LuIn2AuO6 [P-1, No. 2] was studied in MACE-MPA-0 (machine-learned potential), where its lowest zone-centre optic mode frequency (negative when imaginary) equals 57.73 1/cm.
Within rVV10, Hf2TiSe3S3 [P1] (at 4.5 GPa) is found to have a lowest zone-centre optic mode frequency (negative when imaginary) of 59.61 1/cm.